DFT results

According to r2SCAN, tetragonal LiNb₂B₂ (space group P4/mbm) has a calculated bandgap of 0.00 eV.